First-principles data

Task: estimate the r²SCAN result for a neutral vacancy on the Co sublattice (V_Co) in Al4 Co2 Pt1 Ru1 (R-3m, No. 166) (supercell size: 32 atoms, reference: pure elements) (remark: doubtful).
Answer: defect formation energy 0.81 eV

Task: estimate the r2SCAN+rVV10 result for neutral Hf on the Zr site (Hf_Zr) in Cr2 Hf2 N5 Zr1 (R-3m, No. 166) (supercell size: 40 atoms, reference: pure elements) (remark: doubtful: it includes the strain energy of another functional's geometry).
Answer: defect formation energy 0.20 eV

Task: estimate the GGA-PBEsol result for a neutral interstitial He atom (He_i) in hexagonal close-packed Ba (supercell size: 36 atoms, reference: pure elements).
Answer: defect formation energy 0.80 eV

Task: estimate the SevenNet-0 (machine-learned potential) result for neutral Sb on the Ni site (Sb_Ni) (next to 8 Ni and 4 Sb) in In1 Ni6 Sb1 (P4/mmm, No. 123) (supercell size: 32 atoms, reference: pure elements).
Answer: defect formation energy 2.23 eV